Calculated properties

## •C≡Si3 defect near the Al$_{2}$O$_{3}$/4H-SiC(0001) interface, 0.9 Å into the 4H-SiC from interface 2, the C face, (000-1), of 4H-SiC against Al2O3, total charge 0, reaction: C-H + H′2 → C-H′ + HH′
HSE06 results
remark: one path at one site in one model; this method missed its lab check
reaction energy: -0.01 eV

## normal As-As bond close to the interface between Al$_{2}$O$_{3}$ and the As-terminated GaAs(001) surface, 1.5 Å into the GaAs from interface 2, the lower As-terminated (001) face of GaAs against Al2O3, total charge 0, reaction: As-As + H2O → As-OH + H-As
RPBE results
remark: one path at one site in one model; may include a change elsewhere in the stack; not checked against measurements
reaction energy: 1.13 eV

## germanium dangling bond back-bonded to three germanium atoms near the interface of Al$_{2}$O$_{3}$ with Ge(001), 0.6 Å into the Ge from interface 2, the lower (001) face of Ge against Al2O3, total charge 0, reaction: among the atoms of Ge• + HCl, a step that breaks O-Al, Al-Cl, O-H and Al-Cl and forms Ge-Cl, Ge-H and Al-O
LC-ωPBE results
remark: one path at one site in one model; not checked against measurements
reaction energy: 2.09 eV